α-zinc sulphate, Cu_i center, in the growth that favours it most; r²SCAN with HSE06 band edges (remark: further charges may be stable; By its imaginary polar vibration the perfect crystal would distort at 0 K, and these numbers are for the undistorted form); defect formation energy ΔHD,q (q = +3, EF = EV): -4.30 eV; defect formation energy ΔHD,q (q = +2, EF = EV): -4.09 eV; defect formation energy ΔHD,q (q = +1, EF = EV): -1.69 eV
In2V2O7 in Cm, No. 8, (110) surface, O-terminated, with O and V beneath, from the bulk band edges; r²SCAN+U; CBM depth below vacuum: 5.95 eV
anti-bixbyite magnesium phosphide, (211) surface, terminated by half a plane of Mg2P2, with MgP beneath, from the bulk band edges; HSE; valence band maximum below the vacuum level: 5.85 eV
CoRu in Pmma, No. 51, (101) surface, Co-terminated, with Ru beneath; r²SCAN; shift of the outer Co atoms toward the vacuum, relative to the slab midplane: -0.13 Å
Zr5AgSn3 in P6_3/mcm, No. 193, (10-10) surface, Sn-terminated, with Zr beneath; r²SCAN; surface formation energy: 1.37 J m⁻²
UCr6P4 in P-6m2, No. 187; r²SCAN; average volume per atom: 13.9 Å3/atom
GdTa3O9 in P2_1/m, No. 11, (10-1) surface, terminated by 2 O, with Gd and O beneath, from the bulk band edges; r²SCAN; CBM depth below vacuum: 2.45 eV
Al0.75B0.25N in P63mc, random alloy; HSE; theoretical energy gap including spin-orbit interaction: 4.90 eV